1. a Si vacancy near the interface of HfSiO4 on Si(001), 1.8 Å into the Si from interface 1, the upper (001) face of Si against HfSiO4, at a site bonded to 4 Si: TASK (remark: one site in one model; one charge is only metastable; a nearby site is lower; a lower state of another sort isn't counted; the defect moves or rebonds away from this site; the same calculation in HSE06 missed its lab check) transition level above valence band of Si (+2/+1) -0.21 eV